compound & space group & theory & calculated band-gap energy [eV] \\
\hline
Ba$_{2}$TlVO$_{6}$ & Fm$\bar{3}$m & hybrid DFT (HSE06) & 2.6 \\